DFT results

tetragonal BaSr3Sb2O (I4mm) was studied in r2SCAN+rVV10, where its modulus of rigidity (G) equals 28 GPa and its Young's modulus of elasticity equals 68 GPa.
hexagonal Al4SnC4 (P63mc) was studied in r²SCAN, where its modulus of rigidity (G) equals 111 GPa and its Young's modulus of elasticity equals 270 GPa.
tetragonal manganese tantalate (MnTa2O6) (P42/mnm) was studied in r2SCAN+U+rVV10, where its modulus of rigidity (G) equals 88 GPa and its Young's modulus of elasticity equals 231 GPa.
Within r2SCAN+rVV10, monoclinic Bi3AsTe3 (P21/m) is found to have a modulus of rigidity (G) of 18 GPa and a Young's modulus of elasticity of 45 GPa.
orthorhombic NbPdGe (Pnma) was studied in r²SCAN, where its modulus of rigidity (G) equals 66 GPa and its Young's modulus of elasticity equals 177 GPa.
Within PBEsol, hexagonal Fe6Si2B (P-62m) is found to have a modulus of rigidity (G) of 98 GPa and a Young's modulus of elasticity of 257 GPa.
Within r2SCAN+rVV10, orthorhombic lithium thioantimonate (Li3SbS4) (Pmn21) is found to have a modulus of rigidity (G) of 14 GPa and a Young's modulus of elasticity of 36 GPa.
Within r2SCAN+rVV10, Mg4AgIn7 (C2/m) is found to have a modulus of rigidity (G) of 14 GPa and a Young's modulus of elasticity of 38 GPa.
Within r²SCAN, orthorhombic NbRuB (Cmcm) is found to have a modulus of rigidity (G) of 138 GPa and a Young's modulus of elasticity of 352 GPa.
Within r²SCAN, Ba6Ga2O (P21/c) is found to have a modulus of rigidity (G) of 10 GPa and a Young's modulus of elasticity of 26 GPa.
rhombohedral Cs4MgCl6 (R-3c) was studied in r²SCAN, where its modulus of rigidity (G) equals 9 GPa and its Young's modulus of elasticity equals 22 GPa.
triclinic Hg8Cd15PtSe16S8 (P1) was studied in r2SCAN+rVV10, where its modulus of rigidity (G) equals 14 GPa and its Young's modulus of elasticity equals 38 GPa.